First-principles data

amorphous Ga₂O₃ (a-Ga₂O₃), O atom (bonded to 3 Ga; 3.66 Å from the defect) at an O vacancy holding one H (charge -1; as H on metal; the missing O was bonded to 3 Ga; nearest metals Ga at 1.9 Å, Ga at 1.9 Å, Ga at 2.0 Å, Ga at 2.6 Å and Ga at 3.2 Å); LAK on r2SCAN geometries (remark: such values missed their lab check; a learned potential made the glass; metals trap two of the electrons); C_Q(¹⁷O): 5.83 MHz
rutile GeO₂, clean (110) surface, ordered monolayer of the thiol C8H18S (R-SH → RS* + H*, R = octyl, H* on a surface anion); r2SCAN+rVV10 on rev-vdW-DF2 geometries (remark: this kind of calculation missed its lab check; sensitive to the slab's thickness; at one density or more, not every molecule is bonded to the surface; at one density or more, protons moved, so the layer isn't quite the equation's product); surface coverage that minimizes the energy per molecule (out of 2.8, 3.74 and 4.2): 2.80 molecules/nm²
gaseous CH2Br2, name: dibromomethane; binary-encounter-Bethe (BEB) theory on G0W0 levels//ωB97X-D3(BJ) (remark: not checked against measurements); total electron impact ionisation cross-section at 100 eV: 10.6 Å²; total electron impact ionisation cross-section at 200 eV: 7.95 Å²; total electron impact ionisation cross-section at 500 eV: 4.47 Å²; total electron impact ionisation cross-section at 1000 eV: 2.66 Å²
3C-GaP, Rh_{Ga} center, total magnetization (μB): 3 for q = -1, 2 for q = -2; r2SCAN + one-dimensional multiphonon theory with HSE06 coupling (remark: from an extrapolated curve; such values missed their lab check badly, and real capture can be far faster); direct nonradiative multiphonon electron capture cross section at room temperature, initial charge state -1: 5.2e-17 cm²
NH₂NH on CH₂CHCH₂-precovered Rh(211) (2.8 CH₂CHCH₂/nm²), in-plane cell area 1.07 nm²; rev-vdW-DF2 (remark: this method missed its lab check on clean surfaces; the layer rearranges into a higher form than its reference, and a lower one may exist); formation energy relative to NH₃(g) and H₂(g): 0.83 eV; adsorption energy penalty vs. the clean surface (positive = weaker binding): 0.53 eV
monoclinic ZrO2 (P21/c), Sr on Zr's site, net spin 1 μB at charge -1 and 0 μB at charge -2; HISS (remark: one charge is never the lowest (negative U); the host also self-traps holes; such barriers missed their lab check, and real ones can be far lower); Marcus-theory energy barrier to hole capture, initial charge -2: 0.00 eV
(CH3)2AlOCH(CH3)2 on clean Pd(111), not dissociated, surface concentration 0.95E14 cm-2; rev-vdW-DF2 (remark: partly dissociated, with a bond stretched by over 18%); shortest interfacial Al-Pd bond, adsorbate Al to substrate Pd: 2.43 Å
w-AlN, nearest-neighbor Be_{Al}–Ge_{Al} pair, charge -1, spin 1/2, about Cs symmetry, nucleus: Al with 4 N at 1.89 to 1.90 Å, 5.19 Å from the atom with the most spin, mean of 2 alike; HSE06 (remark: this charge is never the stable one); quadrupole coupling constant C_Q(²⁷Al): 1.91 MHz; η_Q: 0.50; ∫(ρ↑ − ρ↓) dV over the atom's Voronoi cell: 0.005 electrons; N_s↑ − N_s↓ in the atom's PAW sphere: 0.002 electrons; spin-up minus spin-down p occupation in the atom's PAW sphere: 0.001 electrons
InP (F-43m), Cu on In's site at the P core of the perfect 60° dislocation, Burgers vector 1/2⟨110⟩, line along ⟨110⟩, glide plane (111), core structure: glide set, with a 5/7 ring and a single period, one defect per 16.7 Å of line; r2SCAN (remark: not checked against measurements; includes the potential of a charged line, which depends on the cell); charge transition level ε(+2/0) at the dislocation core, relative to the bulk VBM: 0.75 eV
clean Al(111), ordered monolayer of the phosphonic acid C11H25O3P (R-PO(OH)2 → RPO3H* + ½ H2, R = undecyl), packing density 4.15 molecules/nm², 2 per supercell; optB88-vdW on rev-vdW-DF2 geometries (remark: not checked against measurements; a thicker slab binds a little more weakly); per-molecule reaction energy ΔE_r (from the uncoated surface and gaseous reactant, ΔE_r < 0 favorable): -3.89 eV
Ir(EtCp)(cod) adsorbed on Ir(211) precovered with 7.7 NH per nm², 1.82 nm² cell, cod: 1,5-cyclooctadiene; optB88-vdW//rev-vdW-DF2 (remark: the same calculation in rev-vdW-DF2 missed its lab check on clean surfaces; an adsorbed state may be short-lived; an adsorbate's ring lies on the surface, and has nearly left its metal; it binds differently on the clean surface); adsorption energy penalty vs. the clean surface (positive = weaker binding): 2.82 eV
the reaction CH3OH* → CH2OH* + H* on Ru(0001) precovered with 5.9 C2H5 per nm², 1.02 nm² cell; RPBE//rev-vdW-DF2 (remark: the barrier may be too high, as the path starts above the reactants' lowest state; the reactant is unbound in this method, so this means little); activation energy from the adsorbed reactant: 1.66 eV